[DFT-PBEsol] CuAlSe2 (R3m, no. 160): E_form = -0.51 eV per atom
[DFT (r2SCAN)] RhNiAgAl3 (Amm2, no. 38): E_form = -0.58 eV per atom
[vdW-DF-cx] CaTaNbRu3 (I4/mmm, no. 139) (remark: doubtful: it includes the strain energy of another functional's geometry): E_form = -0.24 eV per atom
[r²SCAN+rVV10] TaCoIrAl5 (P1, no. 1): E_form = -0.37 eV per atom
[DFT-PBEsol] La2P4O8BrCl (I4/mmm): E_form = -1.61 eV per atom
[DFT-PBEsol] La3B2C2N2 (C2/m): E_form = -0.80 eV per atom
[RPA@r²SCAN] β-Cr2N: E_form = -0.39 eV per atom; vs experiment: formation enthalpy = -25.2 kcal/mol (298 K)
[DFT (LDA)] LiTlO (P63mc, no. 186) (remark: doubtful: it includes the strain energy of another functional's geometry): E_form = -1.31 eV per atom
[RPA@r²SCAN] ZnZrN2 (I41/amd, no. 141) (remark: doubtful: it includes the strain energy of another functional's geometry): E_form = -1.00 eV per atom
[DFT-PBEsol] RuCo8 (I4/mmm, no. 139): E_form = 0.11 eV per atom
[DFT-PBEsol] Co4Cu3 (I4/mmm): E_form = 0.10 eV per atom
[DFT (r2SCAN)] SrCaCo4O4 (I422, no. 97): E_form = -0.87 eV per atom
[PBEsol+D3(BJ)] GaAl3P3As (P3m1, no. 156): E_form = -0.42 eV per atom
[BEEF-vdW] Hf7AlC2N2 (Pmm2, no. 25): E_form = -0.78 eV per atom
[r²SCAN+D3(BJ)] ZrSnPtS6 (P3m1): E_form = -0.98 eV per atom
[DFT (r2SCAN)] Ta4ReWTiMn (Pmm2, no. 25): E_form = -0.15 eV per atom